Calculated properties

* indium gallium oxide (amorphous, 1 In per 2 Ga), O atom (bonded to 3 In and 1 Ga; 3.18 Å from the defect) at an O vacancy (charge 0; the missing O was bonded to 2 Ga; nearest metals Ga at 1.6 Å, Ga at 1.7 Å, Ga at 2.6 Å, In at 3.3 Å and In at 3.5 Å): LAK on r2SCAN geometries (remark: such values missed their lab check; a learned potential made the glass) ¹⁷O quadrupole coupling constant (C_Q) 1.29 MHz